Formula, Space group, System, Method, Result
Pt3AgB, P3m1, -, PBE, net magnetic moment μ 0.00 μ_B/atom
LiMg2AlSe4, No. 7, -, r2SCAN, mass per unit volume 3.35 g/cm^3; energy relative to competing phases 4 meV/atom; atomization energy per atom 3.70 eV atom⁻¹
Na3ScV2O8, No. 164, -, r2SCAN, atomic volume 13.3 A^3/atom
EuCuGa3, I4mm, (112) surface, RPBE, "dissociative adsorption barrier of gas-phase H2 (RPBE) 0.81 eV; final-state energy EFS for H2 dissociation (adjacent fragments, RPBE) 0.18 eV; RPBE transition-state energy for H2 dissociation 0.81 eV"
ZrIrGe, No. 62, -, r2SCAN, ΔEf -0.97 eV atom⁻¹
NiPtBe2, No. 225, -, PBE, mass per unit volume 10.99 g/cm^3; energy relative to competing phases -36 meV/atom; atomization energy per atom 5.07 eV atom⁻¹; Fermi-level density of states 0.40 per eV per atom
Bi(IO3)2Br(10-1) surface, No. 5, against: InP, r2SCAN+rVV10, semilocal ionization energy 7.19 eV; electron affinity Eea calculated with a semilocal XC functional 4.22 eV
BaSrZr2O6, Fm-3m, -, r2SCAN+rVV10, mass per unit volume 5.78 g/cm^3; energy relative to competing phases 30 meV/atom; atomization energy per atom 6.95 eV atom⁻¹
UZrSi, P4/nmm, (111) surface, r2SCAN, surface energy 1.64 J/m^2
HgGa2Se2S2, No. 5, -, HSE06+D3, ΔEf -0.65 eV atom⁻¹
MgCdTe2, No. 160, hydrogen interstitial, "r2SCAN, against HSE06's band edges", donor transition level below the conduction band minimum 1.01 eV; interstitial hydrogen acceptor energy EA − EV 1.15 eV; deepest defect level measured from the nearest band edge 1.01 eV
CaPdF4, No. 140, -, r2SCAN, atomic volume 13.4 A^3/atom